Simulation summary

Crystal; System; Functional; Result
first transition state in the aqueous cleavage of the Si-C bond of Si(OSiH3)3-CH3 (a cluster model of a low-k organosilicate) by F⁻; "3 further explicit waters, etchant at 1 mol/L, associative path; at this point: Si-F forms"; B3LYP-D4/C-PCM; "Si–C distance to the leaving group 1.853 Å; imag. freq. (abs. value) 112 cm⁻¹; forming Si–F bond distance 2.223 Å; ∠(forming bond, bond to LG) 82 deg"
gaseous SiMe(NMe2)2⁻; singlet, anion of: bis(dimethylamido)(methyl)silicon; ωB97X-D3(BJ); "r(Si-C) (center to ligand) 1.946 Å; shortest distance from the central silicon atom to a ligand nitrogen atom 1.805 Å; max. central atom-ligand distance d(Si-N) 1.857 Å; smallest C–Si–N bond angle 97 deg; largest angle subtended at Si by C and N 100 deg; N–Si–N angle 98 deg"